Computed values

| Compound | Functional | Remark | log10 k_fwd (s⁻¹ per site, unit coverages) at 200 °C | log10 k_fwd (s⁻¹ per site, unit coverages) at 300 °C | log10 k_fwd (s⁻¹ per site, unit coverages) at 400 °C | Common logarithm of the rate constant of the back reaction in s⁻¹ per site, at 300 °C and unit coverages |
|---|---|---|---|---|---|---|
| the reaction CH3CH2C(O)CHCCHC* + O* → CH3CHC(O)CHCCHC* + OH* on Ru(0001) | harmonic transition-state theory on rev-vdW-DF2 | this method missed its lab check on barriers; the barrier may be too low, as DFT didn't follow the whole path | 0.8 | 2.9 | 4.4 | 6.8 |
| reaction CHCHCHC* + O* → CCHCHC* + OH* on the Mo(110) surface | harmonic transition-state theory on RPBE//rev-vdW-DF2 | - | -0.3 | 2.0 | 3.7 | 8.9 |